Simulation summary

[Ni(NO₃)₃(H₂O)₃]⁻ anion in water, octahedral, triplet, ligand bound by 3 O; ligand, in any protonation state: nitrate
functional: ωB97M-V/SMD//B3LYP-D4 with no outer waters
lowest Wiberg bond order from Ni to the ligand's O: 0.16
highest Wiberg bond order from Ni to the ligand's O: 0.17
Ni–OH2 Wiberg bond index: 0.17

the reaction CCHCHCHC* → CCHCHCC* + H* on Al/Ni-terminated NiAl(110) precovered with 8.5 O per nm², 0.94 nm² cell
functional: r2SCAN+rVV10//rev-vdW-DF2
remark: the same calculation in rev-vdW-DF2 missed its lab check on clean surfaces' barriers; the surface itself rearranges; the layer rearranges into a higher form than its reference, and a lower one may exist
transition-state destabilization relative to the clean surface, both energies referenced to the gas (positive = less stable): 1.19 eV

calcium fluoride CaF₂ (space group Fm3̄m, No. 225), Niᵢ, chemical potentials referenced to the elemental phases
functional: HSE06 hybrid DFT
remark: a lower state may be missing; a hybrid suits this metal reservoir poorly; not checked against measurements
formation energy for EF in the middle of the band gap: 2.48 eV
thermodynamically stable charge state at EF = E_VBM + Eg/2: 1 e
defect formation energy of the +3 charge state for EF at the valence band edge: -7.48 eV
defect formation energy of the +2 charge state for EF at the valence band edge: -6.95 eV
defect formation energy of the +1 charge state for EF at the valence band edge: -2.24 eV
defect formation energy of the 0 charge state for EF at the valence band edge: 5.26 eV

InGaZnO₄ (amorphous, low density, 5.53 g/cm³), In atom (bonded to 6 O; 3.78 Å from the defect) at an O vacancy holding two H (charge 0; as two H on metals; the missing O was bonded to 2 In and 2 Zn; nearest metals In at 2.0 Å, Zn at 2.2 Å, In at 2.3 Å, Zn at 2.5 Å and Zn at 3.5 Å)
functional: HSE06 on r2SCAN geometries
remark: such values missed their lab check, which had only other elements; a learned potential made the glass
¹¹⁵In NQCC (C_Q): 145 MHz

a-SiO₂ with 4.1 Si-CH₃ groups/nm², etch step (*O)3Si(CH3) + H2O(g) → (*O)2Si(CH3)(OH) + *OH (H2O breaking the Si-O back bond), four-coordinate Si site, Si-O = 1.61/1.64/1.66 Å and Si-C = 1.84 Å in the initial state, 1.66 Å bond dissociates, 1.45 nm² periodic cell
functional: r2SCAN+rVV10
remark: may include the release of crowding strain; one patch of a glass that a learned potential made; one site of one small amorphous model
ZPE(product) − ZPE(separated reactants): 0.05 eV

gas-phase reaction WOCl4(thf) → WOCl4 + THF, thf: tetrahydrofuran
functional: PBE0-D3(BJ)
W-O bond length to the leaving ligand in the reactant: 2.365 Å
Wiberg-Mayer bond order to the leaving group (total): 0.21
relaxed force constant of the bond that breaks: 63 N/m
Bader fragment charge of the leaving ligand before dissociation: 0.05 e
electronic dissociation energy to frozen fragments: 108 kJ mol⁻¹

hydroxylated monoclinic HfO2(-111), with 2.3 terminal OH and 2.3 bridging OH per nm², surface O atom (bonded to 3 Hf, and to Si of the adsorbate; 1.2 Å below the adsorbate-free surface's top heavy atom) beside intact adsorbed SiH4, coverage 0.76 per nm²
functional: HSE06 ΔSCF on r2SCAN+rVV10 geometries
remark: its lab check passed, but had no case like this
EB(O 1s) (adsorbate-free surface E_vac = 0, calibrated to one experimental line): 536.13 eV
XPS chemical shift of O 1s from the substrate component: 0.94 eV

MoP (space group P-6m2), free-standing 1.11 nm thick (0001) film, 7 atomic layers, both faces Mo-terminated, 300 K, current along [11-20]
functional: RPBE on rescaled r2SCAN geometries
remark: not checked against measurements
G_ball/W (ΔEF = -0.2 eV): 11.7 G₀/nm
G_ball/W (ΔEF = -0.1 eV): 11.2 G₀/nm
G_ball/W (ΔEF = +0.1 eV): 8.60 G₀/nm
G_ball/W (ΔEF = +0.2 eV): 8.83 G₀/nm

zinc-blende GaAs (space group F-43m), vacancy of As, net spin 0 μB at charge +3 and 1 μB at charge +2
functional: DD-r2SCAN
remark: one charge is never the lowest (negative U)
mass-weighted atomic displacement between the relaxed +3 and +2 charge states: 4.77 amu^½ Å
largest atom displacement on changing charge state, +3/+2: 0.30 Å

CuAl (space group C2/m), Al on Cu's site, site of multiplicity 4 and symmetry m, lowest such form found, cell with β = 125°
functional: PBEsol + dilute-defect thermodynamics with r2SCAN vibrations
remark: not checked against measurements
lg cd at thermal equilibrium, 400 °C, stoichiometric material, cd per lattice site: -4.6
log10 of the equilibrium defect site fraction (per lattice site) at 400 °C, 0.2 at.% Al excess: -3.3
log10 of the equilibrium defect site fraction (per lattice site) at 400 °C, 0.2 at.% Cu excess: -5.5

amorphous phase of In-Ga-Zn-O with 3:1:1 cation stoichiometry, O atom (bonded to 4 In; 3.68 Å from the defect) at an O vacancy (charge +2; the missing O was bonded to 2 In and 2 Zn; nearest metals Zn at 2.2 Å, In at 2.4 Å, In at 2.5 Å, Zn at 2.7 Å and Ga at 3.4 Å)
functional: HSE06 on r2SCAN geometries
remark: such values missed their lab check; a learned potential made the glass
¹⁷O C_Q: -1.84 MHz

amorphous Si3N4 with 4.3 NH2 and 4.3 NH per nm², reaction N-H* + Ta(NMe2)5 → N-Ta(NMe2)4* + HNMe2 (Ta(NMe2)5 = pentakis(dimethylamido)tantalum), 1.16 nm² cell
functional: HSE06-D3(BJ)//r2SCAN+rVV10
remark: not checked against measurements; its edge-sharing tetrahedra may be unusually reactive; one patch of a glass that a learned potential made; the slab has a lower form
E(adsorbed products) − E(separated reactants): -1.32 eV
ΔE_rxn (separated reactants → separated products): -0.79 eV
reaction energy from the separated reactants to the separated products, with the surface annealed: -0.96 eV
energy required to desorb the gaseous product: 0.53 eV

adsorbed atomic Cl on Al-terminated RuAl(100)
functional: detailed balance with unit sticking on r2SCAN+rVV10//rev-vdW-DF2
remark: the same calculation in rev-vdW-DF2 missed its lab check on binding energies
log10 k_des (s⁻¹) at 200 °C: -30.5
log10 k_des (s⁻¹) at 300 °C: -22.7
log10 k_des (s⁻¹) at 400 °C: -17.3

3C-SiC, nearest-neighbor V_C–Hᵢ pair, 3C polytype, charge 0, spin 1/2, about C2v symmetry, nucleus: Si with 4 C at 1.89 Å, 3.01 Å from the atom with the most spin, mean of 2 alike
functional: PBEsol on HSE06 geometries
remark: another electronic state than HSE06's
spin-up minus spin-down electron count in the atom's Voronoi cell: 0.009 electrons

AlH3(NMe3) adsorbed on bare Mo(110), coverage 0.89 per nm², reacted: split into AlC3H11N (on Mo) and H (on Mo), 1 Al-H bond opened
functional: r2SCAN+rVV10
remark: this method missed its lab check; other products may be lower
energy of reactive adsorption from the gas phase, negative for exothermic adsorption: -4.14 eV

amorphous In-Ga-Zn oxide (In:Ga:Zn = 2:3:1), O atom (bonded to 2 In and 1 Ga; 3.16 Å from the defect) (the lower in shift of 2 such) at interstitial H (charge +1; as a hydroxyl; nearest metals In at 2.7 Å, In at 2.8 Å, In at 2.9 Å, In at 2.9 Å and In at 3.0 Å)
functional: r2SCAN meta-GGA
remark: not checked against measurements; a learned potential made the glass; without the cell's charged background, about 0.2 eV higher per unit of positive charge; with the core hole its sign may differ
O 1s binding energy shift in the initial-state approximation, relative to the O mean in the pristine film: -0.62 eV
O 1s BE shift (initial state only, same atom, defective minus pristine): 0.06 eV

gas-phase electron-impact dissociative ionization SiHFI₂ + e⁻ → F⁺ + SiHI₂ + 2e⁻
functional: ωB97M-V//ωB97X-D3(BJ)
remark: not checked against measurements
thermochemical onset at 0 K: 23.77 eV

zinc-blende InSb (space group F4̄3m, No. 216), Cuᵢ
functional: r2SCAN+rVV10
net atomic charge of Cu from Bader analysis, defect charge state +1: 0.08 e

HF adsorbed on CH₃-terminated Si(111), with one CH₃ on each top Si atom, molecularly adsorbed at 0.87 per nm²
functional: RPBE-D3//r2SCAN+rVV10
remark: not checked against measurements
adsorption energy (negative if bound): -0.13 eV

amorphous phase of In-Ga-Zn-O with 1:2:1 cation stoichiometry, Zn atom (bonded to 4 O; 3.97 Å from the defect) at an O vacancy holding one H (charge -1; as H on metal; the missing O was bonded to 1 In, 2 Ga and 1 Zn; nearest metals Ga at 1.6 Å, In at 1.8 Å, Ga at 2.1 Å, Zn at 2.6 Å and Zn at 3.6 Å)
functional: r2SCAN meta-GGA
remark: not checked against measurements; a learned potential made the glass; metals trap two of the electrons, and in HSE06 such forms are almost never as stable as charge +1; without the cell's charged background, about 0.2 eV higher per unit of positive charge; with the core hole its sign may differ
Zn 1s binding energy shift in the initial-state approximation, relative to the Zn mean in the pristine film: -0.63 eV
Zn 1s BE shift (initial state only, same atom, defective minus pristine): -0.30 eV

gaseous GaEtCl, name: chloro(ethyl)gallium
functional: ωB97M-V//ωB97X-D3(BJ)
Ga 4s character of the added electron's orbital in the geometry-optimised anion: 29 %
Ga 4p character of the added electron's orbital in the geometry-optimised anion: 27 %
C 2p character of the added electron's orbital in the geometry-optimised anion: 24 %
Cl 3p character of the added electron's orbital in the geometry-optimised anion: 7 %
H 1s character of the added electron's orbital in the geometry-optimised anion: 4 %
fraction of the excess-electron orbital not spanned by the occupied free-atom shells at the anion equilibrium geometry: 6 %

wurtzite GaN (space group P63mc), Si on N's site, net spin 1 μB at charge 0 and 0 μB at charge -1
functional: r2SCAN meta-GGA
remark: such barriers missed their lab check, and real ones can be far lower
classical e⁻ capture barrier (CCD curve crossing, q_initial = 0): 0.18 eV
Marcus barrier for conduction-band electron capture by the 0 charge state: 0.21 eV
ΔEb for h⁺ capture (Marcus), initial charge state -1: 0.37 eV

hydrogenated amorphous silicon-carbon alloy (a-SiC:H) with 42 at.% H (model composition Si₄₀C₄₄H₆₀), reaction Si-C + H2 → Si-H + H-C of one molecule with one Si-C bond, mean from a sample of 3 typical bonds
functional: PBE0-D3(BJ) on r2SCAN+rVV10 geometries
remark: the same calculation in r2SCAN+rVV10 missed its lab check on reaction energies; the glass is a bond-switching model
ΔE_rxn (vs. free molecule + empty glass, negative = favourable): 0.53 eV

reaction of aqueous [ZrCl₃(H₂O)₄]⁺ with Cl⁻ yielding dissolved [ZrCl₄(H₂O)₂] plus 2 H₂O
functional: PBE0-D3(BJ)/SMD//B3LYP-D4 with 12 explicit outer waters
remark: the same calculation in ωB97M-V/SMD missed its lab check; the method's mean absolute error on like measurements is 2.2 log units
base-10 logarithm of the binding constant K at 25 °C: -2.8